Simulation summary

compound & space group & case & method & theoretical maximum gap around the Fermi energy [eV] & theoretical E$_{LUMO}$ − E$_{HOMO}$ [eV] \\
\hline
Ge$_7$SSe$_2$Te$_4$ & Cm & As dopant on a Te site (site 2 of 4), 1 in 12 & HSE & 0.492 & 0.000 \\
Al$_2$CaO$_4$ & P2$_1$/m & Na dopant on a Ca site, 1 in 4 & GGA-PBEsol & 5.238 & 0.000 \\